Computed values

amorphous InGaZnO_x (In/Ga/Zn molar ratio 2/1/3), O atom (bonded to 2 In and 2 Zn; 3.01 Å from the defect) at an O vacancy holding one H (charge -1; as H on metal; the missing O was bonded to 2 In and 2 Zn; nearest metals Zn at 1.9 Å, In at 1.9 Å, Zn at 2.3 Å, In at 2.6 Å and Zn at 3.7 Å)
functional: DFT (r2SCAN)
remark: such values missed their lab check; a learned potential made the glass; it may ionize in a larger cell; metals trap two of the electrons, and in HSE06 such forms are almost never as stable as charge +1; the sign means little, as η is near 1
quadrupole coupling C_Q of ¹⁷O: -2.24 MHz
field-gradient asymmetry η: 0.91

a-InGaO (In:Ga = 3:1), O atom (bonded to 3 In; 2.71 Å from the defect) at an O vacancy holding two H (charge 0; as two H on metals; the missing O was bonded to 1 In and 2 Ga; nearest metals Ga at 1.9 Å, Ga at 2.0 Å, In at 2.3 Å, In at 3.2 Å and Ga at 3.2 Å)
functional: DFT (r2SCAN)
remark: such values missed their lab check; a learned potential made the glass
quadrupole coupling C_Q of ¹⁷O: 5.72 MHz
field-gradient asymmetry η: 0.65

a-InZnO (In:Zn = 1:1), O atom (bonded to 2 In and 1 Zn; 3.86 Å from the defect) at interstitial H (charge -1; as H on metal; nearest metals In at 1.8 Å, Zn at 1.9 Å, In at 2.5 Å, In at 2.8 Å and Zn at 2.8 Å)
functional: HSE06 on r2SCAN geometries
remark: such values missed their lab check; a learned potential made the glass; usually not the lowest form at this charge
quadrupole coupling C_Q of ¹⁷O: 3.93 MHz

amorphous InGaZnO_x (In/Ga/Zn molar ratio 1/1/2), O atom (bonded to 2 Ga and 1 Zn; to 1 In, 2 Ga and 1 Zn without the defect; 3.93 Å from the defect) at interstitial H (charge +1; as a hydroxyl; nearest metals Ga at 2.3 Å, Zn at 2.4 Å, Ga at 2.7 Å, Zn at 2.9 Å and Ga at 3.6 Å)
functional: DFT (r2SCAN)
remark: such values missed their lab check; a learned potential made the glass; the sign means little, as η is near 1
quadrupole coupling C_Q of ¹⁷O: 4.25 MHz
field-gradient asymmetry η: 1

a-GaZnO (Ga:Zn = 2:1), O atom (bonded to 2 Ga and 1 Zn at 1.79 to 2.08 Å), defect-free, quenched sample 1
functional: r2SCAN with semicore states
remark: such values missed their lab check; a learned potential made the glass; the sign means little, as η is near 1
quadrupole coupling C_Q of ¹⁷O: -3.87 MHz

amorphous InGaZnO_x (In/Ga/Zn molar ratio 1/3/2), O atom (bonded to 1 Ga and 2 Zn; 2.71 Å from the defect) at interstitial H (charge +1; as a hydroxyl; nearest metals Zn at 2.2 Å, Zn at 2.4 Å, Ga at 2.4 Å, Zn at 2.5 Å and Zn at 2.5 Å)
functional: DFT (r2SCAN)
remark: such values missed their lab check; a learned potential made the glass
quadrupole coupling C_Q of ¹⁷O: 4.21 MHz
field-gradient asymmetry η: 0.56

In₂O₃ in the amorphous state, O atom (bonded to 4 In; 3.42 Å from the defect) at interstitial H (charge -1; as a hydroxyl; nearest metals In at 2.6 Å, In at 2.7 Å, In at 3.0 Å, In at 3.2 Å and In at 3.2 Å)
functional: DFT (r2SCAN)
remark: such values missed their lab check; a learned potential made the glass; it may ionize in a larger cell; metals trap two of the electrons, and in HSE06 such forms are almost never as stable as charge +1; includes a lasting rearrangement of the glass
quadrupole coupling C_Q of ¹⁷O: 1.94 MHz
field-gradient asymmetry η: 0.76

amorphous InGaZnO4, O atom (bonded to 1 In, 1 Ga and 1 Zn; to 2 In, 1 Ga and 1 Zn without the defect; 2.47 Å from the defect) at interstitial H (charge -1; as H on metal; nearest metals In at 1.9 Å, In at 2.2 Å, Ga at 2.6 Å, Ga at 2.6 Å and Zn at 2.8 Å)
functional: LAK on r2SCAN geometries
remark: such values missed their lab check; a learned potential made the glass; usually not the lowest form at this charge
quadrupole coupling C_Q of ¹⁷O: 3.92 MHz

amorphous In-Ga-Zn oxide (In:Ga:Zn = 2:3:1), O atom (bonded to 2 Ga and 2 Zn; 3.15 Å from the defect) at an O vacancy (charge +2; the missing O was bonded to 1 In and 2 Ga; nearest metals Ga at 2.2 Å, In at 2.3 Å, Ga at 2.4 Å, Ga at 3.4 Å and Zn at 3.5 Å)
functional: LAK on r2SCAN geometries
remark: such values missed their lab check; a learned potential made the glass
quadrupole coupling C_Q of ¹⁷O: 2.27 MHz

amorphous InGaZnO_x (In/Ga/Zn molar ratio 4/1/1), O atom (bonded to 3 In and 1 Zn; 3.50 Å from the defect) at interstitial H (charge +1; as a hydroxyl; nearest metals In at 2.6 Å, In at 2.6 Å, In at 2.7 Å, In at 3.2 Å and In at 3.5 Å)
functional: LAK on r2SCAN geometries
remark: such values missed their lab check; a learned potential made the glass; the structure isn't a minimum in HSE06
quadrupole coupling C_Q of ¹⁷O: 1.44 MHz

amorphous InGaZnO_x (In/Ga/Zn molar ratio 3/1/1), O atom (bonded to 2 In and 1 Ga at 1.84 to 2.16 Å), defect-free, quenched sample 4
functional: DFT (r2SCAN)
remark: such values missed their lab check; a learned potential made the glass
quadrupole coupling C_Q of ¹⁷O: 4.79 MHz
field-gradient asymmetry η: 0.61

amorphous InGaZnO_x (In/Ga/Zn molar ratio 5/1/3), O atom (bonded to 3 In; 3.02 Å from the defect) at an O vacancy (charge +2; the missing O was bonded to 2 In and 2 Zn; nearest metals Zn at 2.3 Å, In at 2.6 Å, Zn at 2.8 Å, In at 2.8 Å and Ga at 3.1 Å)
functional: LAK on r2SCAN geometries
remark: such values missed their lab check; a learned potential made the glass; includes a lasting rearrangement of the glass
quadrupole coupling C_Q of ¹⁷O: 4.03 MHz

amorphous In-Ga-Zn oxide (In:Ga:Zn = 3:1:2), O atom (bonded to 3 In at 2.03 to 2.09 Å), defect-free, quenched sample 3
functional: LAK on r2SCAN geometries
remark: such values missed their lab check; a learned potential made the glass
quadrupole coupling C_Q of ¹⁷O: 4.08 MHz

a-InZnO (In:Zn = 5:1), O atom (bonded to 2 In and 1 Zn; to 3 In and 1 Zn without the defect; 2.20 Å from the defect) at interstitial H (charge -1; as a hydroxyl; nearest metals Zn at 2.4 Å, Zn at 2.5 Å, In at 2.7 Å, In at 2.7 Å and In at 3.5 Å)
functional: HSE06 on r2SCAN geometries
remark: such values missed their lab check; a learned potential made the glass; it may ionize in a larger cell; metals trap two of the electrons, and in HSE06 such forms are almost never as stable as charge +1; includes a lasting rearrangement of the glass
quadrupole coupling C_Q of ¹⁷O: -4.07 MHz

amorphous InGaZnO_x (In/Ga/Zn molar ratio 2/1/2), O atom (bonded to 2 In and 1 Ga; 2.67 Å from the defect) at an O vacancy (charge +2; the missing O was bonded to 2 In, 1 Ga and 1 Zn; nearest metals Zn at 1.9 Å, Ga at 2.0 Å, In at 2.4 Å, In at 2.6 Å and Ga at 3.3 Å)
functional: LAK on r2SCAN geometries
remark: such values missed their lab check; a learned potential made the glass
quadrupole coupling C_Q of ¹⁷O: 6.45 MHz

Ga₂O₃ in the amorphous state, O atom (bonded to 3 Ga; 2.17 Å from the defect) at an O vacancy holding one H (charge +1; as H on metal; the missing O was bonded to 4 Ga; nearest metals Ga at 1.8 Å, Ga at 2.1 Å, Ga at 2.2 Å, Ga at 2.3 Å and Ga at 3.4 Å)
functional: LAK on r2SCAN geometries
remark: such values missed their lab check; a learned potential made the glass
quadrupole coupling C_Q of ¹⁷O: 4.86 MHz

amorphous InGaZnO_x (In/Ga/Zn molar ratio 1/3/6), O atom (bonded to 1 Ga and 3 Zn; 3.23 Å from the defect) at an O vacancy (charge +2; the missing O was bonded to 1 Ga and 3 Zn; nearest metals Zn at 2.2 Å, Ga at 2.5 Å, Zn at 2.6 Å, Zn at 2.7 Å and Zn at 3.4 Å)
functional: LAK on r2SCAN geometries
remark: such values missed their lab check; a learned potential made the glass
quadrupole coupling C_Q of ¹⁷O: -3.12 MHz

amorphous InGaZnO_x (In/Ga/Zn molar ratio 10/1/1), O atom (bonded to 4 In; 3.00 Å from the defect) at an O vacancy (charge 0; the missing O was bonded to 3 In; nearest metals In at 1.4 Å, In at 2.1 Å, In at 2.2 Å, In at 3.2 Å and In at 3.6 Å)
functional: LAK on r2SCAN geometries
remark: such values missed their lab check; a learned potential made the glass
quadrupole coupling C_Q of ¹⁷O: -1.27 MHz

amorphous In-Ga oxide (In:Ga = 1:5), O atom (bonded to 1 In and 2 Ga; 3.43 Å from the defect) at interstitial H (charge -1; as a hydroxyl; nearest metals Ga at 2.4 Å, Ga at 2.4 Å, In at 2.5 Å, In at 2.6 Å and Ga at 3.0 Å)
functional: HSE06 on r2SCAN geometries
remark: such values missed their lab check; a learned potential made the glass; metals trap two of the electrons, and in HSE06 such forms are almost never as stable as charge +1
quadrupole coupling C_Q of ¹⁷O: 4.63 MHz

amorphous In-Ga-Zn oxide (In:Ga:Zn = 1:1:4), O atom (bonded to 1 Ga and 3 Zn at 1.82 to 2.13 Å), defect-free, quenched sample 3
functional: LAK on r2SCAN geometries
remark: such values missed their lab check; a learned potential made the glass; the sign means little, as η is near 1
quadrupole coupling C_Q of ¹⁷O: -2.56 MHz

amorphous In-Ga oxide (In:Ga = 1:1), O atom (bonded to 3 In and 1 Ga at 1.86 to 2.31 Å), defect-free, quenched sample 3
functional: r2SCAN with semicore states
remark: such values missed their lab check; a learned potential made the glass
quadrupole coupling C_Q of ¹⁷O: -1.99 MHz

amorphous InGaZnO_x (In/Ga/Zn molar ratio 1/2/1), O atom (bonded to 1 In and 2 Ga; 3.13 Å from the defect) at interstitial H (charge -1; as H on metal; nearest metals Ga at 1.6 Å, Zn at 2.1 Å, Ga at 2.7 Å, Ga at 3.1 Å and Ga at 3.2 Å)
functional: LAK on r2SCAN geometries
remark: such values missed their lab check; a learned potential made the glass; usually not the lowest form at this charge; includes a lasting rearrangement of the glass
quadrupole coupling C_Q of ¹⁷O: 4.43 MHz

amorphous InGaZnO_x (In/Ga/Zn molar ratio 5/1/6), O atom (bonded to 2 In and 2 Zn; 3.79 Å from the defect) at interstitial H (charge -1; as a hydroxyl; nearest metals Zn at 2.4 Å, Zn at 2.5 Å, In at 2.7 Å, Zn at 2.9 Å and Zn at 3.3 Å)
functional: HSE06 on r2SCAN geometries
remark: such values missed their lab check; a learned potential made the glass; it may ionize in a larger cell; metals trap two of the electrons, and in HSE06 such forms are almost never as stable as charge +1
quadrupole coupling C_Q of ¹⁷O: -1.67 MHz

a-InGaO (In:Ga = 1:2), O atom (bonded to 3 Ga; to 1 In and 3 Ga without the defect; 2.77 Å from the defect) at an O vacancy holding one H (charge -1; as H on metal; the missing O was bonded to 1 In and 3 Ga; nearest metals In at 2.0 Å, Ga at 2.1 Å, Ga at 2.2 Å, Ga at 2.4 Å and Ga at 3.2 Å)
functional: HSE06 on r2SCAN geometries
remark: such values missed their lab check; a learned potential made the glass; metals trap two of the electrons, and in HSE06 such forms are almost never as stable as charge +1
quadrupole coupling C_Q of ¹⁷O: 3.87 MHz